Calculated properties

According to r2SCAN meta-GGA, Fr2Hg2F7 [C2/m, monoclinic] has a net spin moment of 0.00 μB/atom.
At the r2SCAN meta-GGA level, the 119Sn Mössbauer spectrum of Ba2MgRh4Sn3 [P-4m2] shows a ⟨δ⟩ relative to CaSnO3 or SnO2 of 1.79 mm/s.
At the r²SCAN+rVV10 level, C4H6F4Li2N2O11S4 [P-1, triclinic] shows a d_NN(C–H) of 1.08 Å, a d_NN(C–O) of 1.21 Å, a d_NN(S–O) of 1.42 Å, a d_NN(N–S) of 1.56 Å, a d_NN(S–F) of 1.58 Å and a d_NN(Li–O) of 1.90 Å.
At the r²SCAN+rVV10 shifted to the HSE06 gap level, NiZrSnS3 [P21/m, monoclinic] shows a long-wavelength refractive index of 3.59, an optical dielectric constant of 12.9, a refractive index n (λ = 589 nm) of 4.44, an optical anisotropy Δn in the long-wavelength limit of 0.536, a Δn at 589 nm of 1.539 and an E_onset (direct absorption, α = 1/μm) of 1.14 eV.
At the r²SCAN+U level, V3O4F2 [P-1] shows an ω_p of 0.22 eV, an RMS Fermi velocity of 1.00 ×10⁵ m/s, a minimum plasma frequency of 0.14 eV, a maximum plasma energy ħω_p of 0.31 eV, a ρλ product along the best axis of 596 ×10⁻¹⁶ Ω m² and a spin polarisation of the current of 100 %.
At the r²SCAN+U level, MgV3O6 [P1] shows a hole eff. mass (32° from ab-plane normal) of 2.1 m_0, a m* of holes at 24° from the a-axis of 9.5 m_0 and an effective mass of holes at 35° to the c-axis of 13 m_0.
According to r2SCAN meta-GGA, YbOs2P2 [I4/mmm, tetragonal] has a principal component of the electric field gradient at the phosphorus site of 3.33 ×10²¹ V/m² and a P-site field-gradient asymmetry parameter of 0.00.
According to r2SCAN meta-GGA, ZrCoNi [Imma, orthorhombic] has a density of states at the Fermi energy of 0.85 per eV per atom.